Computed values

[r2SCAN] Pt2RhGe (P4/mmm, #123): interband ε2 (0.5 eV) = 4.1, interband ε2 (0.75 eV) = 17, interband ε2 (1 eV) = 23, interband ε2 (1.25 eV) = 23, interband ε2 (1.5 eV) = 31, interband ε2 (2 eV) = 47
[r2SCAN] Fe3Co4Ir (P4/mmm, #123): interband ε2 (0.5 eV) = 68, interband ε2 (0.75 eV) = 34, interband ε2 (1 eV) = 34, interband ε2 (1.25 eV) = 26, interband ε2 (1.5 eV) = 23, interband ε2 (2 eV) = 22
[r2SCAN] Ti2IrGa (F-43m, #216): interband ε2 (0.5 eV) = 26, interband ε2 (0.75 eV) = 14, interband ε2 (1 eV) = 1.1, interband ε2 (1.25 eV) = 2.0, interband ε2 (1.5 eV) = 7.6, interband ε2 (2 eV) = 31
[r2SCAN] NiRh4Al5 (P4/mmm, #123): interband ε2 (3 eV) = 11, interband ε2 (5 eV) = 5.5
[r2SCAN] NpOS (P4/nmm): interband ε2 (3 eV) = 6.6, interband ε2 (5 eV) = 4.1
[r2SCAN] PaRuGa2 (P2_1/m, #11): interband ε2 (3 eV) = 19, interband ε2 (5 eV) = 12
[r2SCAN] Co2Si3P (P-4m2): interband ε2 (0.5 eV) = 41, interband ε2 (0.75 eV) = 25, interband ε2 (1 eV) = 12, interband ε2 (1.25 eV) = 8.9, interband ε2 (1.5 eV) = 6.9, interband ε2 (2 eV) = 7.7
[r2SCAN] Mg3ZnAl (C2/m, #12): interband ε2 (3 eV) = 6.9, interband ε2 (5 eV) = 1.3
[r²SCAN+rVV10] Mg2SnBi (P1, #1): interband ε2 (0.5 eV) = 1.1, interband ε2 (0.75 eV) = 4.3, interband ε2 (1 eV) = 11, interband ε2 (1.25 eV) = 28, interband ε2 (1.5 eV) = 28, interband ε2 (2 eV) = 20
[r2SCAN] GdB4 (P4/mbm, #127): interband ε2 (0.5 eV) = 58, interband ε2 (0.75 eV) = 38, interband ε2 (1 eV) = 29, interband ε2 (1.25 eV) = 15, interband ε2 (1.5 eV) = 11, interband ε2 (2 eV) = 9.0
[r2SCAN] NbFe4In (F-43m, #216): interband ε2 (3 eV) = 17, interband ε2 (5 eV) = 8.6
[r2SCAN] Ta2Be17 (R-3m, #166): interband ε2 (0.5 eV) = 31, interband ε2 (0.75 eV) = 37, interband ε2 (1 eV) = 35, interband ε2 (1.25 eV) = 29, interband ε2 (1.5 eV) = 24, interband ε2 (2 eV) = 17